Calculated properties

crystal	case	theory	remark	trajectory's peak potential energy above that of the defect-free crystal [eV]
MoS2 (molybdenum disulphide)	recoiling Mo atom, 2H polytype (6 S neighbours), 150-atom box at 0 K on the r2SCAN+rVV10 lattice, knock-on velocity parallel to [1 -0.71 -0.29 -0.73], 24° from head-on at a bonded neighbour, clearing the S atom 2.2 Å ahead by 1.0 Å, single 20.6 eV knock-on run	PBEsol on r2SCAN geometries	not checked against measurements	15.86